Calculated properties

Task: estimate the HSE06 hybrid DFT result for Mg₂TaAlB₈ (space group P6/mmm, hexagonal).
Answer: single-crystal elastic constant C33 398.0 GPa, single-crystal elastic constant C44 76.12 GPa, ν_VRH 0.184, longitudinal acoustic velocity (polycrystalline average) 8.823 km/s, polycrystalline shear wave velocity 5.489 km/s and elastic Debye temperature θD 862.6 K

Task: estimate the DFT (PBEsol) result for In4GaAsSb4 (space group R3m).
Answer: single-crystal elastic constant C33 87.43 GPa, single-crystal elastic constant C44 20.27 GPa, ν_VRH 0.292, empirically predicted hardness HV 3.364 GPa, longitudinal acoustic velocity (polycrystalline average) 3.666 km/s and polycrystalline shear wave velocity 1.987 km/s

Task: estimate the DFT (PBEsol) result for Rh₄Cu (space group I4/m, tetragonal).
Answer: single-crystal elastic constant C33 390.1 GPa, single-crystal elastic constant C44 167.3 GPa, maximum zone-centre phonon frequency ω_max of the modelled cell 231.4 1/cm, ν_VRH 0.288, longitudinal acoustic velocity (polycrystalline average) 6.071 km/s and polycrystalline shear wave velocity 3.313 km/s

Task: estimate the HISS result for La₃Ni₂Au (space group P4/mmm, tetragonal).
Answer: single-crystal elastic constant C33 113.1 GPa, single-crystal elastic constant C44 8.00 GPa, ν_VRH 0.389, longitudinal acoustic velocity (polycrystalline average) 3.244 km/s, polycrystalline shear wave velocity 1.385 km/s and elastic Debye temperature θD 161.9 K

Task: estimate the DFT (PBEsol) result for Sr₂CoAuC (space group P4/mmm, tetragonal).
Answer: single-crystal elastic constant C33 274.7 GPa, single-crystal elastic constant C44 17.96 GPa, ν_VRH 0.285, longitudinal acoustic velocity (polycrystalline average) 4.067 km/s, polycrystalline shear wave velocity 2.231 km/s and elastic Debye temperature θD 268.7 K

Task: estimate the HSE06 hybrid DFT result for YRu₂Zn₂C (space group P4/mmm, tetragonal).
Answer: single-crystal elastic constant C33 237.3 GPa, single-crystal elastic constant C44 63.66 GPa, ν_VRH 0.272, longitudinal acoustic velocity (polycrystalline average) 6.022 km/s, polycrystalline shear wave velocity 3.373 km/s and elastic Debye temperature θD 453.8 K

Task: estimate the DFT (PBEsol) result for LaNiZnGe₂ (space group I4̄m2, tetragonal).
Answer: single-crystal elastic constant C33 167.8 GPa, single-crystal elastic constant C44 39.53 GPa, Drude plasma energy ħω_p averaged over directions 3.852 eV, ħω_p,ab 4.070 eV, free-carrier plasma energy in the c direction 3.373 eV and product of resistivity and electron mean free path, averaged over directions 20.15 10⁻¹⁶ Ω m²

Q: What does DFT (PBEsol) give for VWRuC (space group P6̄m2, hexagonal)?
A: The single-crystal elastic constant C33 is 558.1 GPa, the single-crystal elastic constant C44 is 81.41 GPa, the ν_VRH is 0.312, the longitudinal acoustic velocity (polycrystalline average) is 6.257 km/s, the polycrystalline shear wave velocity is 3.271 km/s and the elastic Debye temperature θD is 476.9 K.

Q: What does r2SCAN meta-GGA give for CdNiOS (space group P4/nmm, tetragonal)?
A: The single-crystal elastic constant C33 is 50.63 GPa, the single-crystal elastic constant C44 is 9.00 GPa and the ν_VRH is 0.335.

Task: estimate the rVV10 result for GeSiC3 (space group R-3m).
Answer: single-crystal elastic constant C33 494.7 GPa, single-crystal elastic constant C44 131.9 GPa, ν_VRH 0.205, empirically predicted hardness HV 20.93 GPa, longitudinal acoustic velocity (polycrystalline average) 9.357 km/s and polycrystalline shear wave velocity 5.699 km/s

Task: estimate the DFT (PBEsol) result for HfZrMo2Ge2 (space group I4mm).
Answer: single-crystal elastic constant C33 315.1 GPa, single-crystal elastic constant C44 72.20 GPa and ν_VRH 0.375

Q: What does BEEF-vdW give for BaCaSbF (space group P4/nmm, tetragonal)?
A: The single-crystal elastic constant C33 is 35.78 GPa, the single-crystal elastic constant C44 is 12.70 GPa, the ν_VRH is 0.295, the longitudinal acoustic velocity (polycrystalline average) is 3.328 km/s, the polycrystalline shear wave velocity is 1.793 km/s and the elastic Debye temperature θD is 189.9 K.

Task: estimate the PBE0 result for Cs₂K₂OAt₂ (space group I4/mmm, tetragonal).
Answer: single-crystal elastic constant C33 15.70 GPa, single-crystal elastic constant C44 1.72 GPa and ν_VRH 0.301

Q: What does DFT (PBEsol) give for TiRhPt (space group P6₃/mmc, hexagonal)?
A: The single-crystal elastic constant C33 is 405.1 GPa, the single-crystal elastic constant C44 is 41.44 GPa, the Drude plasma energy ħω_p averaged over directions is 3.498 eV, the ħω_p,ab is 3.048 eV, the free-carrier plasma energy in the c direction is 4.258 eV and the product of resistivity and electron mean free path, averaged over directions is 13.73 10⁻¹⁶ Ω m².

Task: estimate the HSE06+D3(BJ) result for Ca₂GeI₆ (space group R3̄m, rhombohedral).
Answer: single-crystal elastic constant C33 26.25 GPa, single-crystal elastic constant C44 7.93 GPa and ν_VRH 0.262

Q: What does DFT (PBEsol) give for BaCuGe (space group P6₃/mmc, hexagonal)?
A: The single-crystal elastic constant C33 is 78.52 GPa, the single-crystal elastic constant C44 is 21.86 GPa, the Drude plasma energy ħω_p averaged over directions is 4.398 eV, the ħω_p,ab is 5.153 eV, the free-carrier plasma energy in the c direction is 2.219 eV and the product of resistivity and electron mean free path, averaged over directions is 14.15 10⁻¹⁶ Ω m².

Task: estimate the DFT (PBEsol) result for Zr2Ta2Rh (space group I4/mmm).
Answer: single-crystal elastic constant C33 238.0 GPa, single-crystal elastic constant C44 62.75 GPa, Drude plasma energy ħω_p averaged over directions 4.676 eV, ħω_p,ab 5.274 eV, free-carrier plasma energy in the c direction 3.160 eV and product of resistivity and electron mean free path, averaged over directions 9.175 10⁻¹⁶ Ω m²

Q: What does DFT (PBEsol) give for CaLa₂Zn₃ (space group P4/mmm, tetragonal)?
A: The single-crystal elastic constant C33 is 70.13 GPa, the single-crystal elastic constant C44 is 32.71 GPa, the ν_VRH is 0.258, the longitudinal acoustic velocity (polycrystalline average) is 3.726 km/s, the polycrystalline shear wave velocity is 2.129 km/s and the elastic Debye temperature θD is 241.7 K.

Q: What does HSE06+D3(BJ) give for Zr2S3Te (space group P3m1)?
A: The single-crystal elastic constant C33 is 58.23 GPa, the single-crystal elastic constant C44 is 16.68 GPa and the ν_VRH is 0.218.

Task: estimate the DFT (PBEsol) result for Pt4Ag3 (space group I4/mmm).
Answer: single-crystal elastic constant C33 241.8 GPa, single-crystal elastic constant C44 68.23 GPa, ν_VRH 0.365, longitudinal acoustic velocity (polycrystalline average) 4.064 km/s, polycrystalline shear wave velocity 1.871 km/s and elastic Debye temperature θD 251.2 K

Q: What does DFT (PBEsol) give for HfPtGa (space group P6₃/mmc, hexagonal)?
A: The single-crystal elastic constant C33 is 195.1 GPa, the single-crystal elastic constant C44 is 45.92 GPa, the ν_VRH is 0.337, the longitudinal acoustic velocity (polycrystalline average) is 4.165 km/s, the polycrystalline shear wave velocity is 2.066 km/s and the elastic Debye temperature θD is 271.1 K.

Task: estimate the rVV10 result for MgAt2 (space group P42/nmc).
Answer: single-crystal elastic constant C33 19.55 GPa, single-crystal elastic constant C44 7.35 GPa and ν_VRH 0.338

Q: What does DFT (PBEsol) give for CrZrAs₂ (space group P3̄m1, trigonal)?
A: The single-crystal elastic constant C33 is 203.7 GPa, the single-crystal elastic constant C44 is 121.7 GPa, the maximum zone-centre phonon frequency ω_max of the modelled cell is 270.1 1/cm, the maximum local spin moment is 2.583 μ_B, the ν_VRH is 0.257 and the longitudinal acoustic velocity (polycrystalline average) is 5.612 km/s.

Task: estimate the DFT (PBEsol) result for Ba₃STe₂ (space group P3̄m1, trigonal).
Answer: single-crystal elastic constant C33 53.49 GPa, single-crystal elastic constant C44 29.30 GPa, ν_VRH 0.267, longitudinal acoustic velocity (polycrystalline average) 3.519 km/s, polycrystalline shear wave velocity 1.984 km/s and elastic Debye temperature θD 195.0 K